First-principles data

| Crystal | System | Functional | Quadrupole coupling eQVzz/h of ¹¹B [MHz] | Net spin on the atom (in its Voronoi cell) [electrons] |
|---|---|---|---|---|
| zincblende boron nitride | missing N atom next to a substitutional Si impurity at the B site (v_N–Si_B), charge 0, spin 1, about C3v symmetry, nucleus: B with 4 N at 1.56 to 1.58 Å, 4.66 Å from the atom with the most spin, mean of 3 alike | r²SCAN on HSE06 geometries | 0.15 | 0.005 |